Calculated properties

magnesium indium bromide (MgInBr3) [Pnma, no. 62], (010) surface plane, 5.9 Å film | DFT (PBEsol) | surface energy per unit area 0.23 J m-2
Mn5Ga6 [Immm], (001) surface, 11.8 Å film | HSE12 (remark: doubtful: it includes the strain energy of another functional's geometry) | surface energy per unit area 0.56 J m-2
UPt [Cmcm], (001) surface, 6.0 Å film | hybrid DFT (HSE06) (remark: doubtful: it includes the strain energy of another functional's geometry) | surface energy per unit area 0.91 J m-2
Y2SnC [R-3m], (11-20) surface, 5.4 Å film | DFT (PBEsol) | surface energy per unit area 1.41 J m-2
intermetallic IrRhCoCu(11-20) [P3m1, no. 156], 4.0 Å film | DFT (r2SCAN) (remark: doubtful) | surface energy per unit area 2.49 J m-2
ytterbium copper arsenide (YbCuAs2) [P4/nmm, no. 129], (100) surface plane, 3.9 Å film | PET-OMat-S (machine-learned potential) | surface energy per unit area 0.92 J m-2
RuAgCu2 [P3m1], (11-20) surface, 4.0 Å film | BEEF-vdW (remark: doubtful: it includes the strain energy of another functional's geometry) | surface energy per unit area 1.40 J m-2
vanadium tungsten nitride (V3W3N4) [P4mm, no. 99], (110) surface plane, 8.2 Å film | r2SCAN+SOC (remark: doubtful: it includes the strain energy of another functional's geometry) | surface energy per unit area 1.84 J m-2